DFT results

Calculations on AgNi2Sn4 (C2/m, monoclinic) with DFT (r2SCAN) yield a lattice constant c of 9.263 Å, a density of 8.377 g/cm³, a mean distance to the nearest neighbour of 2.635 Å and a mean distance from Ag to its 8 nearest neighbours of 2.849 Å.
With DFT (PBEsol), we obtain for Ag2Al (Fmmm) (remark: doubtful) a lattice constant c of 9.058 Å.
With hybrid DFT (HSE06), we obtain for beta-cristobalite-type GeO2 (I-42d, tetragonal) a lattice constant c of 7.579 Å and a density of 3.492 g/cm³. As measured, GeO2 (amorphous, vitreous) has a density of 3.637 g/cm³ (298 K).
Calculations on a Sn atom occupying a Cu lattice site (Sn_Cu) (site 1 of 2) in luzonite (AsCu3S4) (1 in 12) with DFT (r2SCAN) yield a lattice constant c of 10.91 Å, a mean distance from the doped site to its 4 nearest neighbours of 2.464 Å and a change in volume per atom of 4.271 %.
Calculations on a N atom occupying an O lattice site (N_O) (site 3 of 4) in OZn (R3m, rhombohedral) (25% N) with DFT (r2SCAN) (remark: doubtful) yield a lattice constant c of 31.95 Å, a mean distance from the doped site to its 4 nearest neighbours of 1.962 Å and a change in volume per atom of -0.515 %.
With DFT (r2SCAN), we obtain for a Pb atom occupying a Lu lattice site (Pb_Lu) in C2LiLuO6 (R-3, rhombohedral) (1 in 4) (remark: doubtful) a lattice constant c of 15.70 Å.
With DFT (PBEsol), we obtain for BrCl3CoCu (P1, triclinic) a lattice constant c of 6.231 Å, a density of 3.379 g/cm³, a mean distance to the nearest neighbour of 2.211 Å and a mean distance from Br to its 2 nearest neighbours of 2.349 Å.
Calculations on N substituting for P in TaP (I41md) (1 in 18) with DFT (r2SCAN) (remark: doubtful: the k-mesh, or the interpolation on it, may be too coarse) yield a lattice constant c of 11.39 Å.
With DFT (r2SCAN), we obtain for a Ta atom occupying a Ca lattice site (Ta_Ca) in scheelite-type CaMoO4 (I41/a, tetragonal) (1 in 4) a lattice constant c of 11.03 Å, a mean distance from the doped site to its 8 nearest neighbours of 2.132 Å and a change in volume per atom of -8.844 %.
Calculations on a Pb atom occupying a P lattice site (Pb_P) in P2S6Zr (P42/m, tetragonal) (1 in 8) with DFT (r2SCAN) yield a lattice constant c of 9.496 Å, a mean distance from the doped site to its 4 nearest neighbours of 2.610 Å and a change in volume per atom of 6.457 %.
With DFT (r2SCAN), we obtain for Pb substituting for Ga (2-fold site) in SrNi2Ga9 (P6/mmm) (1 in 18) a lattice constant c of 3.955 Å and a change in volume per atom of 4.812 %.
With hybrid DFT (HSE06), we obtain for a S atom occupying an O lattice site (S_O) (site 1 of 2) in Mg3O6W (R-3, rhombohedral) (4.17% S) a lattice constant c of 10.33 Å, a mean distance from the doped site to its 4 nearest neighbours of 2.422 Å and a change in volume per atom of 5.463 %.